Calculations on Mn3Fe8AlS16 (P-4m2, tetragonal) (double counting: fixed, kelvin: 600) with PBEsol+DMFT at 600 K with a fixed double counting yield a spectral weight on magnetic ions normalised to the total at the poorer edge of the DMFT energy gap, assigned 0 if there is no gap or a broad band sets it of 0.0 %.